DFT results

dissociative electron attachment to gas-phase Ga(SH) giving SH⁻ and Ga by PBE0-D3(BJ)//ωB97X-D3(BJ) (remark: not checked against measurements) → thermodynamic threshold (T = 0 K) 1.35 eV